First-principles data

Within PET-OMAD-S (machine-learned potential), LaPt2Ga in R-3m, No. 166 is found to have a formation energy of -0.9 eV/atom.

RbK4CuO2Se in P4/mmm, No. 123 was studied in r²SCAN (remark: doubtful), where its hole mass (harmonic mean over directions) equals 3.518 m_e.

Within r²SCAN, K3SbS3 in R3m (remark: doubtful) is found to have a hole mass (harmonic mean over directions) of 4.664 m_e.

Nb2AsP in Pc, No. 7 was studied in r²SCAN, where its formation energy equals -0.9 eV/atom.